Computed values

Within MACE-MPA-0 (machine-learned potential), IrBaK$_{2}$O$_{4}$ (I$\bar{4}$m2, No. 119) (+2% biaxial strain in the (001) plane) is found to have a volume of 18.7 Å³ per atom. ordered Ga$_{0.5}$Al$_{1.5}$NP (P3m1, No. 156) was studied in WC, where its computed electronic band gap equals 0.00 eV.